Ti4AlC2As (P-6m2), Si-for-Al substitution (Si_Al), 1 out of 4 | r²SCAN | electronic density of states near the Fermi level (within about 0.4 eV) 0.459 states/eV per atom
PtPdSi2 (P21/m) | GGA-PBEsol (remark: doubtful: it includes the strain energy of another functional's geometry) | formation energy per atom -0.68 eV per atom
(100)-oriented WCrSi4 surface (C2/m), 7.7 Å thick film | GGA-PBEsol (remark: doubtful) | surface energy 2.61 J/m^2
(11-20)-oriented ordered InP0.5As0.5 surface (P3m1), 4.2 Å thick film | GGA-PBEsol | average nearest-neighbour interatomic distance 2.512 Å | film thickness t from the outermost nuclear positions 2.782 Å | shortest nearest-neighbor distance 2.483 Å
ordered ZnSe0.5S0.5 (P3m1), neutral S-on-Se antisite defect (S_Se) (site 1 of 2), 32-atom cell, μ_i = μ_i(pure element) | revPBE (remark: doubtful: it includes the strain energy of another functional's geometry) | formation energy E_f -0.35 eV
YF3 (Pm-3m), Mn substituting for Y, 1 in 8 | r²SCAN (remark: doubtful) | substitution energy E_sub 7.41 eV
ZnAlGaP2I2, two-dimensional crystal | optB88-vdW (remark: doubtful) | E_vac − E_CBM 3.74 eV
ZrHf3O8 (Cmmm), (010) surface, 10.4 Å film | GGA-PBE | average nearest-neighbour interatomic distance 2.036 Å | film thickness t from the outermost nuclear positions 9.535 Å | shortest nearest-neighbor distance 1.986 Å
MgCu2-type BaPd2, neutral Pd-site vacancy (V_Pd), cell size N_atoms = 24 | r²SCAN | average outward relaxation of the first-neighbor shell around the defect 0.036 Å | greatest distance moved by any host atom 0.057 Å
(100)-oriented NbW2 surface (I4/mmm), 8.0 Å thick film | GGA-PBE | work function 4.04 eV
(110)-oriented HfIrSi2 surface (Pmn21), 9.9 Å thick film | GGA-PBEsol (remark: doubtful: it includes the strain energy of another functional's geometry) | surface energy 1.63 J/m^2
(100)-oriented ordered Al0.75In0.25 surface (I4/mmm), 6.3 Å thick film | GGA-PBE | surface energy 0.64 J/m^2